DFT results

When Cs₃KRe₂N₆ in Cm, no. 8 is calculated with DFT-r2SCAN, the magnetic moment per atom is 0.00 Bohr magnetons per atom. When V3Co2PN in Fd-3m is calculated with DFT-PBEsol, the magnetic moment per atom is 0.00 Bohr magnetons per atom. When Mn₃Ni₅ in Cmmm, no. 65 is calculated with DFT-r2SCAN, the magnetic moment per atom is 0.74 Bohr magnetons per atom. We ran DFT-r2SCAN on Li₄Mn₂As₃ in Imm2, no. 44 and found that its magnetic moment per atom is 1.00 Bohr magnetons per atom. We ran r²SCAN+rVV10 on SiNF in P63mc and found that its magnetic moment per atom is 0.00 Bohr magnetons per atom. When KTiTaO₅ in Pnma, no. 62 is calculated with DFT-r2SCAN, the magnetic moment per atom is 0.00 Bohr magnetons per atom. We ran r²SCAN+rVV10 on ordered Cd₀.₅Zn₀.₅Te in P4̄m2, no. 115 and found that its magnetic moment per atom is 0.00 Bohr magnetons per atom. When W₂Tc₅Ge₂ in I4/mmm, no. 139 is calculated with DFT-r2SCAN, the magnetic moment per atom is 0.00 Bohr magnetons per atom. We ran r²SCAN+D4 on Li4LaTe4 in P-3m1 and found that its magnetic moment per atom is 0.00 Bohr magnetons per atom. When InAlO2 in R-3m is calculated with DFT-r2SCAN, the magnetic moment per atom is 0.00 Bohr magnetons per atom. We ran r²SCAN+rVV10 on Sn₂Ge₃Te₃SeS in R3m, no. 160 and found that its magnetic moment per atom is 0.00 Bohr magnetons per atom. When chalcopyrite zinc silicon arsenide is calculated with DFT-HSE06, the magnetic moment per atom is 0.00 Bohr magnetons per atom. We ran r²SCAN+U on Co₃(C₂O₄)(SeO₃)₂ in C2/m, no. 12 and found that its magnetic moment per atom is 0.00 Bohr magnetons per atom. We ran DFT-r2SCAN on LiIr₃O₈ in C2/m, no. 12 and found that its magnetic moment per atom is 0.00 Bohr magnetons per atom. We ran r²SCAN+rVV10 on Ru2GaGe in Fm-3m and found that its magnetic moment per atom is 0.00 Bohr magnetons per atom. We ran r²SCAN+U on Ca₂AgNi₂(AsO₄)₃ in P2₁/c, no. 14 and found that its magnetic moment per atom is 0.00 Bohr magnetons per atom. We ran DFT-r2SCAN on Zn₂Ge₃O₈ in P4₃32, no. 212 and found that its magnetic moment per atom is 0.00 Bohr magnetons per atom. When ordered In₀.₂₅Al₀.₇₅N in P4̄3m, no. 215 is calculated with DFT-r2SCAN, the magnetic moment per atom is 0.00 Bohr magnetons per atom. When BeSiB₂As₄ in I4̄, no. 82 is calculated with DFT-r2SCAN, the magnetic moment per atom is 0.00 Bohr magnetons per atom. When SrV₂O₆ (strontium metavanadate) in Pnma, no. 62 is calculated with DFT-r2SCAN, the magnetic moment per atom is 0.00 Bohr magnetons per atom. When CuInSeS in I2₁2₁2₁, no. 24 is calculated with DFT-r2SCAN, the magnetic moment per atom is 0.00 Bohr magnetons per atom. When Sc₂HfSe₄ in Cmmm, no. 65 is calculated with DFT-r2SCAN, the magnetic moment per atom is 0.00 Bohr magnetons per atom. We ran r²SCAN+U on Sr₆PbFe₄O₁₀Cl₆ in P4̄m2, no. 115 and found that its magnetic moment per atom is 0.00 Bohr magnetons per atom. We ran DFT-r2SCAN on MgAl₄SiP₆ in I2₁2₁2₁, no. 24 and found that its magnetic moment per atom is 0.00 Bohr magnetons per atom.